First-principles data

* Nb3Cr in Fm-3m, cubic: WC density of states within about 0.4 eV of the Fermi energy 1.322 states/eV per atom
* HoVO4 in I41/a: MVS largest local spin magnetic moment μ_spin 3.969 Bohr magnetons
* LuHOSe in P21/m, monoclinic: HSE06 average volume per atom 16.1 Å³/atom
* Co5Cu in P-6m2: MACE-MPA-0 (machine-learned potential) bulk modulus 183 GPa
* Pt2Al3 in P-3m1, trigonal: HSE06 theoretical band gap 0.00 eV
* TiPt7 in I4/mmm, (100) surface, 5.8 Å film: SG4 workfunction 5.26 eV
* As14In2Te19 in P1, triclinic, closely spaced dopants: rVV10 minimum distance between the two indium atoms 3.219 Å
* CsLi2Br3 in P-4m2, tetragonal, Se at the Br position (Se_Br) (4-fold site), sublattice concentration 1/24: r²SCAN theoretical widest gap in the density of states around EF 3.689 eV, theoretical occupied-unoccupied gap 0.945 eV
* CaOBr in C2/m, monoclinic, 2D sheet, 1 monolayer: HSE06+D3 (remark: doubtful) electron effective mass m* 0.83 m₀
* NH4At in P-43m, P substituting for N, 1 in 8: PBEsol substitution energy E_sub 2.34 eV
* V12Al3Sn in Fm-3, cubic: HSE06 average volume per atom 13.9 Å³/atom
* Zr2Rh3Si in R-3m, rhombohedral, neutral Si antisite on the Rh site (Si_Rh), 24-atom simulation cell: r²SCAN (remark: doubtful: the result may have an error that comes from the set-up or the analysis) average displacement of first-nearest-neighbor atoms away from the defect site -0.013 Å
* NbVO5 in C2/m, Mo substituting for Nb, 1 in 6: r2SCAN+D3(BJ) total spin moment per cell 1 Bohr magnetons, largest local spin magnetic moment μ_spin 0.432 Bohr magnetons
* SbAs3N4O4 in P1: r²SCAN (remark: doubtful) hole conductivity effective mass (directional harmonic mean) 2.227 m₀
* In2B25P27 in I-4m2, tetragonal, middle dopant pair: AM05 (remark: doubtful: it includes the strain energy of another functional's geometry) pairwise interaction energy ΔE_int (positive = repulsive) -0.723 eV
* tungsten difluoride dioxide (WO2F2), 2D sheet: rVV10+SOC highest Gamma-point phonon wavenumber of the calculated cell 908.4 cm^-1
* BaO3 in Aea2, orthorhombic, P at the O position (P_O) (5-fold site), 4.17% P-doped: HSE06 length of lattice vector a 6.179 Å, unit-cell edge length b 6.948 Å, c 6.505 Å, average nearest-neighbor distance at the 2-coordinate dopant site 1.570 Å, atomic volume change ΔΩ/Ω0 2.715 %
* WMoSSe3 in P21/m, monoclinic: rev-vdW-DF2 average volume per atom 20.0 Å³/atom
* La3PAs2 in Immm, orthorhombic, (001) surface plane, 19.3 Å thin film: HSE06 (remark: doubtful: this k-mesh is coarse for a metal) workfunction 3.54 eV
* PdAgSb4 in P4/mmm: PBEsol+DMFT largest long-lived d-shell local moment in the paramagnetic state 0.020 Bohr magnetons, largest instantaneous d-electron local moment 0.729 Bohr magnetons, mass enhancement m*/m 1.005
* HfZrBi in I4mm, tetragonal, (110) surface plane, 7.9 Å thin film: HISS (remark: doubtful: it includes the strain energy of another functional's geometry) specific surface energy 1.42 J m⁻²
* Ba2In6Sn in P-3m1, trigonal, (11-20) surface plane, 13.5 Å thin film: r2SCAN+SOC workfunction 3.71 eV
* Pd6CuBi in P4/mmm, tetragonal, Pb at the Bi position (Pb_Bi), sublattice concentration 1/4: r²SCAN substitution energy E_sub -0.08 eV
* Cd3Y3Au2Ag in P-62m, hexagonal: MACE-MPA-0 (machine-learned potential) ΔEf -0.59 eV atom⁻¹
* Ta3WC3 in R3m, rhombohedral, (11-20) surface plane, 4.6 Å thin film: vdW-DF-C09 (remark: doubtful: it includes the strain energy of another functional's geometry) specific surface energy 3.75 J m⁻²
* ScHf5C6 in C2/m, (010) surface, 4.9 Å film: r²SCAN average nearest-neighbor distance ⟨dNN⟩ 2.260 Å, film thickness (nucleus to nucleus) 3.228 Å, shortest interatomic distance d_min 2.235 Å
* In2GeTe in I-42d, (110) surface, 9.0 Å film: LDA ionization potential 4.71 eV
* Ti2V3W in R-3m: r2SCAN+SOC density of states within about 0.4 eV of the Fermi energy 1.636 states/eV per atom
* Rh3Pt in I4/mmm, tetragonal, neutral interstitial O (O_i), 32-atom simulation cell, Pt-rich chemical potentials: SOGGA (remark: doubtful: it includes the strain energy of another functional's geometry) defect formation energy 1.22 eV
* VSnO4 in I41md, tetragonal: BEEF-vdW (remark: doubtful: it includes the strain energy of another functional's geometry) ΔEf -1.95 eV atom⁻¹
* CeCo12B6 in R-3m, rhombohedral, neutral missing Co atom (v_Co) (4-fold site), 38-atom simulation cell: r²SCAN (remark: doubtful) density of states within about 0.4 eV of the Fermi energy 0.751 states/eV per atom, spin polarization near the Fermi level -43.08 %, total spin moment per cell 16.93 Bohr magnetons, largest local spin magnetic moment μ_spin 1.389 Bohr magnetons
* copper germanium telluride (Cu2GeTe3) in Cc, monoclinic: HSE06 (remark: doubtful: the average over energy may be far from the value at the Fermi level itself, and can even change the other way) density of states within about 0.4 eV of the Fermi energy 0.061 states/eV per atom